| Compound | Case | Theory | Remark | Result |
|---|---|---|---|---|
| adsorbate-free β-Si3N4(10-10) | C atom (in CH3In; bonded to 3 H and In) of reacted InMe3 (split into CH3In (on N) and 2 × CH3 (on Si)), adsorbate coverage of 0.76 per nm² | HSE06 ΔSCF on r²SCAN+rVV10 geometries | not checked against measurements; other products may be lower | C 1s binding energy shift with respect to C bound to 3 H and one In in gaseous trimethylindium 1.51 eV |
| (101)-oriented α-cristobalite SiO2 with a single-silanol surface concentration of 4.9 × 10¹⁴ cm⁻² | C atom (in a molecule with no bond to the surface; bonded to 2 H, N and C; one of 2 alike) of intact adsorbed SiMe3(NEt2), adsorbate coverage of 0.61 per nm² | PBEsol ΔSCF on r²SCAN+rVV10 geometries | not checked against measurements | core-level C 1s binding-energy shift (relative to C bonded to 2 H, N and C in gaseous SiMe3(NEt2)) -0.09 eV |
| hydroxylated (001) surface of monoclinic HfO2 with 7.6 bridging OH groups per nm² | C atom (in C8H25N4Sn; bonded to 3 H and N; one of 8 alike) of reacted Sn(NMe2)4 (turned into C8H25N4Sn (with H from the slab, on Hf and O)), adsorbate coverage of 0.95 per nm² | PBEsol ΔSCF on r²SCAN+rVV10 geometries | not checked against measurements; other products may be lower | XPS chemical shift of C 1s relative to carbon bonded to 3 H and N in gaseous tetrakis(dimethylamino)tin -0.09 eV |
| hydroxylated monoclinic ZrO2(-111), with 4.5 bridging OH per nm² | C atom (in C7H10NZr; bonded to 2 H, N and Zr) of the adsorbed product of the step O-Zr(C5H5)(NMe2)2* → O-Zr(C5H5)(NMeCH2)* + HNMe2 (earlier: ZrCp(NMe2)3 binds at O-H and loses NMe2 as HNMe2), coverage 0.75 per nm² | PBEsol ΔSCF on r²SCAN+rVV10 geometries | not checked against measurements; the product may have lower forms | C 1s core-level shift (CLS) referenced to C with 3 H and one N as bonded neighbors in an isolated ZrCp(NMe2)3 molecule -2.65 eV |
| hydroxylated α-Al2O3(0001) termination with 15.3 μ-OH/nm² | C atom (in a molecule with no bond to the surface; bonded to 3 H and N; one of 10 alike) of intact adsorbed Ta(NMe2)5, adsorbate coverage of 0.73 per nm² | HSE06 ΔSCF on r²SCAN+rVV10 geometries | not checked against measurements | ΔEb C 1s relative to C bonded to 3 H and N in PDMAT vapor -0.80 eV |
| bare Ru(0001) slab | C atom (bonded to O and Co) of intact adsorbed Co(CO)3(NO), adsorbate coverage of 0.99 per nm² | r²SCAN ΔSCF on r²SCAN+rVV10 geometries | not checked against measurements; partly dissociated, with a bond stretched by over 18% | C 1s CLS with the bare substrate's work function added, vs. gaseous Co(CO)3(NO) (C site bonded to O and Co) -2.96 eV; initial-state part of the C 1s shift (relative to C bonded to O and Co in gaseous Co(CO)3(NO), after adding the adsorbate-free surface's work function) -0.30 eV; final-state (screening) part of the C 1s shift (relative to C bonded to O and Co in gaseous Co(CO)3(NO), after adding the adsorbate-free surface's work function) -2.66 eV |
| bare Cu(111) | C atom (bonded to 3 H and C; one of 6 alike) of intact adsorbed SiH2(NHtBu)2, coverage 0.67 per nm² | RPBE ΔSCF on r²SCAN+rVV10 geometries | not checked against measurements; the hole is probably overscreened in this small cell; a charge-transfer final state, so the main line may lie higher | core-level C 1s binding-energy shift (relative to C bonded to 3 H and C in gaseous SiH2(NHtBu)2, after adding the adsorbate-free surface's work function) -0.02 eV |
| bare Ta(110) | C atom (in CH3; bonded to 3 H, and to 3 Ta of the surface; one of 2 alike) of reacted InMe3 (split into CH3In (on Ta) and 2 × CH3 (on Ta)), coverage 0.81 per nm² | r²SCAN ΔSCF on r²SCAN+rVV10 geometries | not checked against measurements; other products may be lower | EB(C 1s) + Φ(adsorbate-free surface) − EB(C 1s, C bonded to 3 H and In in gas-phase InMe3) -0.33 eV; initial-state part of the C 1s shift (relative to C bonded to 3 H and In in gaseous InMe3, after adding the adsorbate-free surface's work function) 2.37 eV; final-state (screening) part of the C 1s shift (relative to C bonded to 3 H and In in gaseous InMe3, after adding the adsorbate-free surface's work function) -2.70 eV |
| bare Si(100) p(2×2) surface with tilted dimers | C atom (in CH3; bonded to 3 H, and to Si of the surface) of reacted Pt(MeCp)Me3 (split into C8H13Pt (on Si) and CH3 (on Si)), adsorbate coverage of 0.85 per nm² | HSE06 ΔSCF on r²SCAN+rVV10 geometries | not checked against measurements; other products may be lower | core-level C 1s binding-energy shift (relative to C bonded to 3 H and Pt in gaseous Pt(MeCp)Me3) -0.20 eV |
| bare W(110) slab | C atom (in C5H7CuO2; bonded to O and 2 C, and to W of the surface) of the adsorbed product of the step Cu(acac)2 → Cu(acac)* + acac*, adsorbate coverage of 0.88 per nm² | r²SCAN ΔSCF on r²SCAN+rVV10 geometries | not checked against measurements; the product may have lower forms | shift in C 1s core ionisation energy (binding energy plus adsorbate-free surface work function) relative to carbon attached to 4 H in CH4 gas -1.03 eV; initial-state C 1s binding energy shift (vs. C bound to 4 H in gaseous CH4, work function of the adsorbate-free surface added) 3.19 eV; final-state (FS) term of the C 1s CLS (ref. C bound to 4 H in CH4 gas, adsorbate-free surface WF added) -4.22 eV |
| bare Mo(110) | C atom (in C10H9Ni; bonded to H and 2 C, and to 2 Mo of the surface) of reacted NiCp2 (split into C10H9Ni (on Mo) and H (on Mo)), coverage 0.89 per nm² | PBEsol ΔSCF on r²SCAN+rVV10 geometries | not checked against measurements; other products may be lower | shift in C 1s core ionisation energy (binding energy plus adsorbate-free surface work function) relative to carbon attached to 4 H in CH4 gas -1.97 eV |
| buckled-dimer Si0.5Ge0.5(100)p(2×2) surface without adsorbates | C atom (in C2H5; bonded to 2 H and C, and to Si of the surface) of reacted ZnEt2 (split into C2H5Zn (on Ge) and C2H5 (on Si)), adsorbate coverage of 0.82 per nm² | HSE06 ΔSCF on r²SCAN+rVV10 geometries | not checked against measurements; one random arrangement of the alloy; other products may be lower | C 1s CLS relative to C bonded to 2 H, C and Zn in gas-phase DEZ -0.61 eV |
| TiN(111), with a full layer of NH in the places of the next N | C atom (in C2H6In; bonded to 3 H and In; one of 2 alike) of the adsorbed product of the step N-H* + InMe3 → N-InMe2* + CH4, coverage 1.08 per nm² | PBEsol ΔSCF on r²SCAN+rVV10 geometries | not checked against measurements; an idealized termination; the product may have lower forms; the hole is probably overscreened in this small cell | EB(C 1s) + Φ(adsorbate-free surface) − EB(C 1s, C bonded to 3 H and In in gas-phase InMe3) -2.35 eV |
| bare AlN (10-10) substrate | C atom (in C2H5Zn; bonded to 3 H and C) of the adsorbed product of the step ZnEt2 → ZnEt* + Et*, adsorbate coverage of 1.08 per nm² | PBEsol ΔSCF on r²SCAN+rVV10 geometries | not checked against measurements; the product may have lower forms | carbon 1s binding-energy shift relative to gas-phase Zn(C2H5)2 C bonded to 3 H and C -0.33 eV |